{"compound": "hafnium trisulfide (HfS3)", "space_group": "P2_1/m, No. 11", "system": "sulfur-site chlorine (Cl_S), site 2e at 0.74 0.25 0.45", "method": "HSE06", "remark": "further charges may be stable", "(+/0) charge transition level above the VBM [eV]": 1.87, "donor ionization energy (+/0) [eV]": 0.10}